1. SiGe, Co migration by the interstitial mechanism, ordered zinc-blende, charge +1, unpaired electrons: 2: RPA+ on r²SCAN's orbitals barrier to long-range migration in 3D 0.65 eV
2. Al2O3 (R-3c), Ge migration by the interstitial mechanism, corundum, charge +4: HSE06 E_mig for 3D diffusion 3.41 eV
3. 3C-SiC, migration of the S interstitial, doubly positive: CCSD(T) embedded in RPA+ (remark: this method missed its lab check) barrier to long-range migration in 3D 2.37 eV
4. β-Si₃N₄, migration of the Br interstitial, singly positive: CCSD(T) embedded in RPA+ (remark: this method missed its lab check) activation energy for migration along [0 0 1] 0.37 eV